Calculated properties

formula; case; functional; remark; Zn-O distance at the transition state (a bond that the reaction forms) [Å]; C-O distance at the transition state (a bond that the reaction forms) [Å]; Zn-C distance at the transition state (a bond that the reaction breaks) [Å]; lower bound on the transition state's imaginary frequency [cm-1]
hydroxylated wurtzite ZnO(0001), with 5.6 bridging OH per nm²; "reaction O-ZnEt* + O3 → O-Zn(OOOEt)* (oxidant's insertion; following O-H* + ZnEt2 → O-ZnEt* + C2H6; the grafted Zn is bonded to one O and one OH of the surface), 1.08 nm² cell"; r2SCAN+rVV10; the polar slab has an unscreened field; 1.97; 2.55; 2.77; 91